A neutral N vacancy (site 6 of 8) in monoclinic Sn3GeSi2N8 in Pm (pure-element reservoirs, 28-atom supercell) was studied in SevenNet-0 (machine-learned potential), where its defect formation enthalpy ΔHf equals 0.47 eV.